[PBEsol] Ru in No. 194, Os on Ru's site at the prismatic ⟨a⟩ edge dislocation, Burgers vector 1/3⟨11-20⟩, line along [0001], glide plane (1-100), one defect per 8.5 Å of line: distance from Os to its nearest atom (in the bulk) = 2.63 Å, Löwdin charge of Os (in the bulk) = 0.24 e